First-principles data

Formula & System & Theory & Remark & Result \\
\hline
amorphous InGaZnO4 & O atom (bonded to 2 In, 1 Ga and 1 Zn; 3.35 Å from the defect) at an O vacancy (charge 0; the missing O was bonded to 3 In and 1 Ga; nearest metals In at 1.5 Å, In at 2.1 Å, Ga at 2.5 Å, In at 2.8 Å and Ga at 3.5 Å) & LAK on r2SCAN geometries & such values missed their lab check; a learned potential made the glass & C_Q(¹⁷O) -2.03 MHz \\
amorphous Ga-Zn-O with Ga:Zn = 1:2 & O atom (bonded to 2 Ga and 1 Zn; 3.53 Å from the defect) at interstitial H (charge +1; as a hydroxyl; nearest metals Ga at 2.4 Å, Zn at 2.5 Å, Zn at 2.6 Å, Ga at 2.8 Å and Zn at 3.1 Å) & r²SCAN & such values missed their lab check; a learned potential made the glass & C_Q(¹⁷O) 5.74 MHz; asymmetry parameter of the nuclear quadrupole interaction 0.45 \\
In-Ga-Zn oxide (amorphous, 5:1:3 metal atomic ratio) & O atom (bonded to 3 In and 1 Zn at 2.07 to 2.18 Å), defect-free quenched configuration #4 & r²SCAN & such values missed their lab check; a learned potential made the glass; the sign means little, as η is near 1 & C_Q(¹⁷O) -2.19 MHz; asymmetry parameter of the nuclear quadrupole interaction 0.98 \\
In-Ga-Zn oxide (amorphous, 2:1:1 metal atomic ratio) & O atom (bonded to 3 In at 2.07 to 2.12 Å), defect-free quenched configuration #4 & r²SCAN & such values missed their lab check; a learned potential made the glass & C_Q(¹⁷O) -3.71 MHz; asymmetry parameter of the nuclear quadrupole interaction 0.85 \\
In-Ga-Zn oxide (amorphous, 1:3:6 metal atomic ratio) & O atom (bonded to 1 In, 1 Ga and 1 Zn; 3.36 Å from the defect) at an O vacancy holding one H (charge -1; as H on metal; the missing O was bonded to 1 In, 2 Ga and 1 Zn; nearest metals Ga at 1.7 Å, Ga at 1.7 Å, Zn at 1.9 Å, In at 2.6 Å and Ga at 3.2 Å) & LAK on r2SCAN geometries & such values missed their lab check; a learned potential made the glass; metals trap two of the electrons, and in HSE06 such forms are almost never as stable as charge +1 & C_Q(¹⁷O) 4.95 MHz \\
amorphous Ga$_{2}$O$_{3}$ (a-Ga$_{2}$O$_{3}$) & O atom (bonded to 3 Ga; 3.72 Å from the defect) at an O vacancy holding one H (charge -1; as H on metal; the missing O was bonded to 3 Ga; nearest metals Ga at 1.7 Å, Ga at 1.9 Å, Ga at 2.2 Å, Ga at 2.7 Å and Ga at 3.2 Å) & LAK on r2SCAN geometries & such values missed their lab check; a learned potential made the glass; metals trap two of the electrons, and in HSE06 such forms are almost never as stable as charge +1 & C_Q(¹⁷O) 7.14 MHz \\
amorphous In-Zn-O with In:Zn = 1:3 & O atom (bonded to 1 In and 3 Zn at 1.94 to 2.15 Å), defect-free quenched configuration #4 & r²SCAN & such values missed their lab check; a learned potential made the glass & C_Q(¹⁷O) -2.47 MHz; asymmetry parameter of the nuclear quadrupole interaction 0.26 \\
In-Ga-Zn oxide (amorphous, 1:3:2 metal atomic ratio) & O atom (bonded to 2 Ga and 1 Zn; 2.78 Å from the defect) at an O vacancy (charge 0; the missing O was bonded to 3 Ga; nearest metals Ga at 1.4 Å, Ga at 1.6 Å, Ga at 3.3 Å, Zn at 3.3 Å and Zn at 3.3 Å) & LAK on r2SCAN geometries & such values missed their lab check; a learned potential made the glass; the sign means little, as η is near 1 & C_Q(¹⁷O) 4.41 MHz \\
In-Ga-Zn oxide (amorphous, 1:1:4 metal atomic ratio) & O atom (neighbours Zn at 1.91 Å (which has 4 O), Zn at 1.93 Å (4 O), Zn at 2.02 Å (3 O), Zn at 2.14 Å (3 O); 2.83 Å from the defect) at an O vacancy (charge 0; the missing O was bonded to 4 Zn; nearest metals Zn at 1.7 Å, Zn at 1.9 Å, Zn at 1.9 Å, Zn at 3.0 Å and In at 3.4 Å) & LAK on r2SCAN geometries & such values missed their lab check; a learned potential made the glass; the sign means little, as η is near 1 & C_Q(¹⁷O) 2.14 MHz; asymmetry parameter of the nuclear quadrupole interaction 0.90 \\
amorphous In-Zn oxide (In:Zn = 1:1) & O atom (bonded to 3 In and 1 Zn at 1.97 to 2.30 Å), defect-free, quenched sample 4 & r²SCAN & such values missed their lab check; a learned potential made the glass; the sign means little, as η is near 1 & C_Q(¹⁷O) -1.81 MHz; asymmetry parameter of the nuclear quadrupole interaction 1 \\
amorphous In-Zn-O with In:Zn = 1:5 & O atom (bonded to 2 In and 2 Zn; 3.62 Å from the defect) at an O vacancy (charge +2; the missing O was bonded to 3 In and 2 Zn; nearest metals In at 2.5 Å, In at 2.5 Å, Zn at 2.5 Å, In at 2.6 Å and Zn at 2.7 Å) & r²SCAN & such values missed their lab check; a learned potential made the glass; the sign means little, as η is near 1 & C_Q(¹⁷O) 2.87 MHz; asymmetry parameter of the nuclear quadrupole interaction 0.93 \\
In-Ga-Zn oxide (amorphous, 4:2:3 metal atomic ratio) & O atom (bonded to 4 In; 3.93 Å from the defect) at interstitial H (charge +1; as a hydroxyl; nearest metals Zn at 2.4 Å, Zn at 2.5 Å, Ga at 2.6 Å, In at 2.7 Å and In at 2.8 Å) & HSE06 on r2SCAN geometries & such values missed their lab check; a learned potential made the glass; the sign means little, as η is near 1 & C_Q(¹⁷O) -2.47 MHz \\
In-Ga-Zn oxide (amorphous, 1:1:2 metal atomic ratio) & O atom (bonded to 2 In and 2 Zn; 3.08 Å from the defect) at an O vacancy holding one H (charge +1; as H on metal; the missing O was bonded to 1 In and 2 Zn; nearest metals Zn at 1.8 Å, Zn at 1.9 Å, In at 2.8 Å, Zn at 2.8 Å and Zn at 3.3 Å) & HSE06 on r2SCAN geometries & such values missed their lab check; a learned potential made the glass; the sign means little, as η is near 1 & C_Q(¹⁷O) 2.29 MHz \\
In-Ga-Zn oxide (amorphous, 2:3:1 metal atomic ratio) & O atom (bonded to 1 In and 3 Ga; 2.59 Å from the defect) at an O vacancy holding one H (charge +1; as H on metal; the missing O was bonded to 1 In and 2 Ga; nearest metals Ga at 1.8 Å, In at 2.2 Å, Ga at 2.9 Å, Ga at 3.4 Å and Ga at 3.6 Å) & LAK on r2SCAN geometries & such values missed their lab check; a learned potential made the glass; includes a lasting rearrangement of the glass & C_Q(¹⁷O) 1.96 MHz \\
amorphous In$_{2}$O$_{3}$ (a-In$_{2}$O$_{3}$) & O atom (bonded to 4 In; 3.83 Å from the defect) at an O vacancy (charge +2; the missing O was bonded to 3 In; nearest metals In at 2.5 Å, In at 2.9 Å, In at 3.2 Å, In at 3.6 Å and In at 3.8 Å) & LAK on r2SCAN geometries & such values missed their lab check; a learned potential made the glass; includes a lasting rearrangement of the glass; the sign means little, as η is near 1 & C_Q(¹⁷O) 2.59 MHz \\
In-Ga-Zn oxide (amorphous, 3:2:1 metal atomic ratio) & O atom (bonded to 2 In and 1 Zn; 2.91 Å from the defect) at interstitial H (charge -1; as H on metal; nearest metals In at 1.7 Å, Zn at 2.8 Å, In at 3.1 Å, Ga at 3.2 Å and Ga at 3.2 Å) & HSE06 on r2SCAN geometries & such values missed their lab check; a learned potential made the glass; usually not the lowest form at this charge; the sign means little, as η is near 1 & C_Q(¹⁷O) 4.81 MHz \\
amorphous In-Ga-Zn oxide (In:Ga:Zn = 5:1:6) & O atom (bonded to 1 In and 3 Zn; to 3 Zn without the defect; 3.54 Å from the defect) at an O vacancy holding one H (charge +1; as H on metal; the missing O was bonded to 2 In and 2 Zn; nearest metals Zn at 2.0 Å, In at 2.2 Å, Zn at 2.2 Å, In at 2.3 Å and Ga at 3.7 Å) & LAK on r2SCAN geometries & such values missed their lab check; a learned potential made the glass & C_Q(¹⁷O) -2.03 MHz \\
In-Ga-Zn oxide (amorphous, 1:2:1 metal atomic ratio) & O atom (bonded to 1 In and 2 Ga; 3.63 Å from the defect) at interstitial H (charge +1; as a hydroxyl; nearest metals Ga at 2.3 Å, Zn at 2.4 Å, Ga at 2.5 Å, Zn at 2.7 Å and Ga at 2.9 Å) & LAK on r2SCAN geometries & such values missed their lab check; a learned potential made the glass & C_Q(¹⁷O) 6.36 MHz \\
In-Ga-Zn oxide (amorphous, 1:4:1 metal atomic ratio) & O atom (bonded to 3 Ga at 1.79 to 2.08 Å), defect-free quenched configuration #1 & r²SCAN & such values missed their lab check; a learned potential made the glass & C_Q(¹⁷O) 4.33 MHz; asymmetry parameter of the nuclear quadrupole interaction 0.76 \\
In-Ga-Zn oxide (amorphous, 2:2:1 metal atomic ratio) & O atom (bonded to 1 Ga and 2 Zn; 3.76 Å from the defect) at interstitial H (charge +1; as a hydroxyl; nearest metals Zn at 2.4 Å, In at 2.4 Å, Zn at 2.6 Å, Ga at 2.7 Å and Zn at 2.9 Å) & r²SCAN & such values missed their lab check; a learned potential made the glass & C_Q(¹⁷O) 3.14 MHz; asymmetry parameter of the nuclear quadrupole interaction 0.66 \\
amorphous In-Ga oxide (In:Ga = 1:2) & O atom (bonded to 1 In and 2 Ga; 2.90 Å from the defect) at an O vacancy holding two H (charge 0; as two H on metals; the missing O was bonded to 1 In and 2 Ga; nearest metals Ga at 1.9 Å, In at 2.4 Å, In at 3.1 Å, Ga at 3.3 Å and Ga at 3.4 Å) & HSE06 on r2SCAN geometries & such values missed their lab check; a learned potential made the glass; includes a lasting rearrangement of the glass & C_Q(¹⁷O) 5.96 MHz \\
In-Ga-Zn oxide (amorphous, 3:1:2 metal atomic ratio) & O atom (bonded to 1 In, 1 Ga and 1 Zn; 2.77 Å from the defect) at interstitial H (charge +1; as a hydroxyl; nearest metals In at 2.5 Å, Zn at 2.5 Å, Zn at 2.5 Å, Ga at 2.7 Å and Ga at 3.0 Å) & HSE06 on r2SCAN geometries & such values missed their lab check; a learned potential made the glass & C_Q(¹⁷O) 6.61 MHz \\
amorphous In-Zn-O with In:Zn = 5:1 & O atom (bonded to 3 In and 1 Zn at 2.04 to 2.24 Å), defect-free quenched configuration #1 & r2SCAN with semicore states & such values missed their lab check; a learned potential made the glass & C_Q(¹⁷O) -2.72 MHz \\
In-Ga-Zn oxide (amorphous, 3:1:1 metal atomic ratio) & O atom (bonded to 2 In and 1 Ga; 3.77 Å from the defect) at an O vacancy (charge 0; the missing O was bonded to 3 In; nearest metals In at 1.9 Å, In at 1.9 Å, In at 2.0 Å, Ga at 3.5 Å and In at 3.8 Å) & r²SCAN & such values missed their lab check; a learned potential made the glass & C_Q(¹⁷O) 5.33 MHz; asymmetry parameter of the nuclear quadrupole interaction 0.60 \\